First-principles data

Zn0.4375Mg0.5625Se0.3125Te0.6875/InAs0.25P0.4375Sb0.3125 on GaSb(110) | HSE06 + spin-orbit coupling | calculated second layer's gap: 0.413 eV
interface of In$_{0.125}$Al$_{0.625}$Ga$_{0.25}$N with In$_{x}$Al$_{1-x}$N (x = 0.1875), coherently strained to (10$\bar{1}$0)-oriented AlN | HSE06 + spin-orbit coupling (remark: the electron barrier from the first layer into the second missed its lab check) | calculated second layer's gap: 4.041 eV
GaN/In0.3125Al0.6875N on GaN(0001) | HSE06 + spin-orbit coupling (remark: the electron barrier from the first layer into the second missed its lab check) | calculated second layer's gap: 3.204 eV
Al0.0625Ga0.9375N/In0.125Al0.375Ga0.5N on GaN(0001) | HSE06 + spin-orbit coupling (remark: the electron barrier from the first layer into the second missed its lab check) | calculated second layer's gap: 3.436 eV